At the PET-MAD-S 1.6+D3(BJ) (machine-learned potential) level, a sheet of monoclinic Sb6S4Se2Te3 (space group Cm, No. 8) (1 layer thick) shows a formation energy of -0.20 eV per atom.
According to MGGAC, the (001) monoclinic SrIrO4 surface (space group C2/c, No. 15) (slab thickness = 7.6 Å) has a density of states within about 0.2 eV of the Fermi level of 0.656 states/eV per atom.
At the HISS level, MAX-phase Ta2GaC shows a density of states within about 0.4 eV of the Fermi level of 0.268 states/eV per atom.
At the PBEsol level, a neutral Ac interstitial in AcMnOTe2 (space group C2/m) (30-atom cell, from the pure elements) (remark: not the ground state) shows a formation energy of 1.41 eV.
According to WC, a neutral Ta-on-Si antisite (site 1 of 2) in ScSi2TaO8 (space group I-4) (24-atom cell) has a theoretical widest gap near the Fermi level of 3.378 eV and a theoretical gap between filled and empty levels of 0.000 eV.
At the HSE06 level, the (010) surface of YbH2O2Cl (space group P21/m) (3.5 Å film) (remark: doubtful) shows a theoretical smallest direct gap of 0.281 eV.
According to vdW-DF2, the (010) monoclinic SrCuBiS3 surface (space group P2_1/m, No. 11) (slab thickness = 7.9 Å) has an ionization potential of 4.78 eV.
According to r²SCAN, a neutral missing Pu atom (V_Pu) in L12 PuAl3 (32-atom host supercell) has a density of states within about 0.4 eV of the Fermi level of 0.791 states/eV per atom, a spin polarisation near the Fermi level of -5.39 %, a net spin moment of the cell of 2.77 μB and a largest spin moment on one atom of 5.382 μB.